| Formula | Theory | Remark | Valence band maximum relative to the vacuum level [eV] | Conduction band minimum relative to the vacuum level [eV] |
|---|---|---|---|---|
| monolayer WSe2 under 1.5% of biaxial tension | r²SCAN+rVV10 | a thin slab's edges, which may be those of its other face | -5.41 | -3.90 |